Computed values

We ran r2SCAN meta-GGA on a Si dangling bond (backed by three Si, a centre of the Pb family) with added Cl near the interface of Si4O5N2/Si(001) (depth in Si = 0.9 Å, relative to interface 1) (remark: one site in one model; the site was built around H, so may be tight; a lower structure may be missing; not checked against measurements) and found that its energy of passivation with Cl2 molecules as the source or sink of atoms (EF midway between the Si VBM and CBM, negative if exothermic) is -1.00 eV and its passivation energy with HCl, releasing 1/2 H2 (negative if exothermic, Fermi level at Si midgap) is -0.04 eV.
We ran r2SCAN meta-GGA on missing O atom with Cl added, near the boundary of amorphous HfO2 on amorphous In2O3 (1.3 angstroms inside the In2O3 (amorphous) from interface 1) (remark: one site in one model; a nearby site is lower; a lower state of another sort isn't counted; a lower structure may be missing; not checked against measurements) and found that its defect passivation energy, Cl2 molecule reference, mid-gap Fermi level of amorphous In2O3 (negative = energy released) is 0.69 eV and its reaction energy of passivation by HCl with release of 1/2 H2, Fermi level at midgap of amorphous In2O3 (negative = exothermic) is 1.66 eV.
We ran HISS on a Si dangling bond (backed by one Ge, one O and one Si) with added Cl near the interface of HfO2/SiO2 on Si0.75Ge0.25(001) strained to Si (0.6 Å into the Si0.75Ge0.25 from interface 1, the upper (001) face of Si0.75Ge0.25 against SiO2) (remark: one site in one model; the site was built around H, so may be tight; a lower structure may be missing; not checked against measurements) and found that its passivation reaction energy Er (products minus reactants) using Cl2 molecules as the reference, with the Fermi level halfway between the Si0.75Ge0.25 band edges is -2.63 eV and its passivation reaction energy (negative if exothermic) from HCl, releasing 1/2 H2 (Fermi level at mid-gap of Si0.75Ge0.25) is -1.61 eV.
When missing O atom with Cl added, near the boundary of amorphous SiO2 on amorphous InGaZnO4 (0.3 angstroms inside the SiO2 (amorphous) from interface 1) is calculated with r2SCAN meta-GGA (remark: one site in one model; a nearby site is lower; a lower state of another sort isn't counted; not checked against measurements), the defect passivation energy, Cl2 molecule reference, mid-gap Fermi level of amorphous InGaZnO4 (negative = energy released) is -1.23 eV and the reaction energy of passivation by HCl with release of 1/2 H2, Fermi level at midgap of amorphous InGaZnO4 (negative = exothermic) is -0.27 eV.